{"compound": "aqueous cleavage of the As-O bond of As(OH)2-OAs(OH)2 (a cluster model of the native oxide of a III-V compound of As) by F⁻", "system": "explicit solvation by 3 further H2O, 1 mol dm⁻³ etchant, by an associative mechanism", "method": "ωB97M-V/C-PCM//B3LYP-D4", "remark": "this method missed its lab check", "ΔG‡(25 °C, largest rise from reactants or any earlier minimum) [kJ mol⁻¹]": 51.6, "log10 of the Eyring rate constant per bond (s⁻¹) at 25 °C and 1 M etchant": 3.8}
{"compound": "reaction Ni(CH3NC(CH2)NCH3)(Me-amd)* → Ni(Me-amd)* + CH3NC(CH2)NCH3* on Si-terminated NiSi2(111)", "system": "Me-amd: N,N'-dimethylacetamidinate", "method": "harmonic transition-state theory on RPBE//rev-vdW-DF2", "log10 of the forward rate coefficient in s⁻¹ at 200 °C": 10.5, "log10 of the forward rate coefficient in s⁻¹ at 300 °C": 10.8, "log10 of the forward rate coefficient in s⁻¹ at 400 °C": 11.0, "log10 of the site-normalized backward rate constant in s⁻¹ at unit coverages, 300 °C": 0.6}
{"compound": "w-AlN with 6.25% Si and 2.08% compensating vacancies on the cation sublattice", "system": "(0001)-oriented film at -1% biaxial strain, single Al44Si3N48 special quasirandom structure, monodomain", "method": "r2SCAN meta-GGA", "remark": "not checked against measurements", "piezoelectric tensor component e33 [C m⁻²]": 1.29, "piezoelectric tensor component e31 [C m⁻²]": -0.62, "piezoelectric tensor component e15 [C m⁻²]": -0.38, "substrate-clamped piezoelectric coefficient (e31,f) [C m⁻²]": -0.95}
{"compound": "OH-terminated α-cristobalite SiO2(101) bearing 4.9 single Si–OH groups per square nanometer", "system": "surface O atom (bonded to Si, and to Al of the adsorbate; 0.3 Å below the adsorbate-free surface's top heavy atom) beside the adsorbed product of the step O-AlMe2* + NH3 → O-AlMe(NH2)* + CH4 (earlier: AlMe3 monomer binds at O-H and loses Me as CH4), adsorbed at an areal density of 0.61/nm²", "method": "r2SCAN on r2SCAN+rVV10 geometries", "remark": "the product may have lower forms", "initial-state Bader charge of O (no core hole) [e]": -1.63, "net Bader charge of the core-ionized oxygen atom, core-hole charge included [e]": -0.89}